Calculated properties

BaInSnZn2, film, in (100) orientation,, about 9 Å thick (on the ordered crystal's own axes), with Ga for the outermost In by DFT-PBEsol -> WF 3.51 eV
monoclinic Mo3Si4Ti2 (space group P2_1/c), (010) surface plane, 13.2 Å film by HSE12s+SOC -> WF 3.96 eV
Zr3S2Se4, neutral Se vacancy (site 2 of 2) in a sheet, 27-atom cell by DFT-PBEsol -> WF 5.02 eV
tetragonal Co2InTi2 (space group P4/mbm), (100) surface plane, 10.5 Å film by DFT-PBEsol -> WF 3.78 eV
tetragonal Al3Co2Ni (space group P4/mmm), (101) surface plane, 10.7 Å film by DFT-PBEsol -> WF 4.19 eV
triclinic Au2Bi2Ge (space group P-1), (100) surface plane, 7.9 Å film by DFT-PBEsol -> WF 4.12 eV
tetragonal AuFe2Pd3 (space group P4/mmm), (110) surface plane, 7.7 Å film by DFT-PBEsol -> WF 4.88 eV
hexagonal InLaPdPt (space group P-6m2), (11-20) surface plane, 9.2 Å film by r²SCAN+SOC -> WF 3.64 eV
tetragonal In5Ti2Zr (space group I4/mmm), (100) surface plane, 10.6 Å film by HSEsol -> WF 4.22 eV
tetragonal Ag3Cu (space group P4/nmm), (101) surface plane, 8.4 Å film by DFT-r2SCAN -> WF 4.27 eV
cubic IrMn3Si (space group P2_13), (001) surface plane, 12.5 Å film by DFT-PBEsol (remark: doubtful) -> WF 4.48 eV
In2Ir, film, in (110) orientation,, about 9 Å thick, with Mg for the outermost In by DFT-HSE06 -> WF 3.83 eV
Ga5Ir6Ni, film, in (001) orientation,, about 13 Å thick ({110} on the underlying cubic axes), with In for the outermost Ga by DFT-HSE06 (remark: doubtful) -> WF 4.71 eV
orthorhombic AuInSr (space group Pnma), (100) surface plane, 3.8 Å film by DFT-r2SCAN -> WF 3.35 eV
cubic lutetium polonide (space group Fm-3m), (110) surface plane, 6.5 Å film by DFT-PBEsol -> WF 3.35 eV
AuInZr, film, in (10-10) orientation,, about 12 Å thick (on the ordered crystal's own axes) by DFT-r2SCAN -> WF 4.04 eV
tetragonal InMg7Sn2 (space group I4/mmm), (100) surface plane, 4.8 Å film by r²SCAN+D3(BJ) -> WF 3.73 eV
YNiIn (space group P-62m), (10-10) surface, 6.4 Å film by DFT-r2SCAN -> WF 3.01 eV
V3Mo8 (space group C2/m), (100) surface, 4.7 Å film by DFT-PBEsol -> WF 4.29 eV
IrSn4, film, in (100) orientation,, about 13 Å thick, with Ga for the outermost Sn by optB86b-vdW -> WF 4.26 eV
monoclinic HfS2Te2Zr (space group C2/m), nanosheet, 2 layers by MS-PBEl -> WF 4.94 eV
CaAuInGa (space group Cmc21), (010) surface, 15.8 Å film by DFT-PBEsol -> WF 3.21 eV
tetragonal CNNbTi (space group I4_1md), (110) surface plane, 9.2 Å film by DFT-r2SCAN -> WF 3.40 eV
hexagonal Sb2Sc6W (space group P-62m), (10-10) surface plane, 6.5 Å film by DFT-r2SCAN -> WF 3.18 eV